[HSE06] hafnium tantalum carbide (Hf2Ta2C3) [P-1, triclinic], neutral carbon self-interstitial, 35 atoms per supercell: density of electronic states g(E) within roughly 0.4 eV on either side of the Fermi level = 0.217 states/eV per atom
[r2SCAN] zirconium cobalt germanide (Zr4Co7Ge6) [Im-3m, cubic], neutral vacancy on the zirconium sublattice, 34 atoms per supercell: density of electronic states g(E) within roughly 0.4 eV on either side of the Fermi level = 0.509 states/eV per atom
[PBEsol+SOC] strontium gold silicide (SrAuSi) [P-6m2, hexagonal], lead atom occupying a silicon lattice site, site fraction 1/8: density of electronic states g(E) within roughly 0.4 eV on either side of the Fermi level = 0.521 states/eV per atom
[r2SCAN] La3Pd [Cmcm], neutral Pd-on-La antisite (15-fold site), 24-atom cell: density of electronic states g(E) within roughly 0.4 eV on either side of the Fermi level = 1.255 states/eV per atom
[HSE06] Ta3CN2 [P-6m2, hexagonal], sulfur atom occupying a nitrogen lattice site (site 1 of 2), site fraction 1/16: density of electronic states g(E) within roughly 0.4 eV on either side of the Fermi level = 0.255 states/eV per atom
[LAK] intermetallic VMoPt12Pd2 [I4/mmm, tetragonal]: density of electronic states g(E) within roughly 0.4 eV on either side of the Fermi level = 0.998 states/eV per atom
[PBEsol] T′-La2CuO4 [I4/mmm, tetragonal], titanium atom occupying a copper lattice site, site fraction 1/5: density of electronic states g(E) within roughly 0.4 eV on either side of the Fermi level = 0.127 states/eV per atom, spin polarization near EF = 29.53 %, net magnetic moment of the simulation cell (spin only) = 0.444 μB, largest atomic spin magnetic moment = 0.283 μB
[r2SCAN] Ta5B2Si [Fmmm, orthorhombic]: density of electronic states g(E) within roughly 0.4 eV on either side of the Fermi level = 0.306 states/eV per atom